Computed values

When the reaction Ir(MeCp)(chd)* → Ir(cyclo[CH2CHCHCHCHCH])(MeCp)* + H* on Ir(211) precovered with 7.7 O per nm² (1.82 nm² cell, chd: 1,3-cyclohexadiene) is calculated with harmonic transition-state theory on optB88-vdW//rev-vdW-DF2 (remark: the same calculation in rev-vdW-DF2 missed its lab check on clean surfaces' barriers; the barrier may be far too high, as the path may not begin at the reactant's lowest pose; may be too fast, as any rise to the separated fragments isn't counted), the log10 of the reaction probability per collision from the gas (300 °C, if the layer doesn't block it) is 0.0.
We ran harmonic transition-state theory on rev-vdW-DF2 on the CH3CH(CH3)OH* → CH3C(CH3)OH* + H* step on the (0001) facet of Ru precovered with 1.3 DMBD per nm² (1.59 nm² cell, dmbd: 2,3-dimethylbutadiene) (remark: this method missed its lab check on clean surfaces' barriers; any barrier to entering the layer is left out; may be too fast, as any rise to the separated fragments isn't counted) and found that its log10 of the reaction probability per collision from the gas (300 °C, if the layer doesn't block it) is -3.5.
When the dissociation of adsorbed N2H4 into adsorbed NH2NH and H on F-precovered Rh(111) (11.9 F atoms per nm²) (1.01 nm² of surface per periodic cell) is calculated with harmonic transition-state theory on RPBE//rev-vdW-DF2 (remark: a lower path, on which other bonds change too, may exist; any barrier to entering the layer is left out), the log10 of the reaction probability per collision from the gas (300 °C, if the layer doesn't block it) is -9.0.
We ran harmonic transition-state theory on optB88-vdW//rev-vdW-DF2 on the reaction MoO2I2* → MoOI2* + O* on Mo(110) precovered with 10.7 NH per nm² (1.12 nm² cell) (remark: the same calculation in rev-vdW-DF2 missed its lab check on clean surfaces' barriers; the saddle has no imaginary mode on a rigid slab; the layer rearranges into a higher form than its reference, and a lower one may exist; may be too fast, as any rise to the separated fragments isn't counted) and found that its log10 of the reaction probability per collision from the gas (300 °C, if the layer doesn't block it) is 0.0.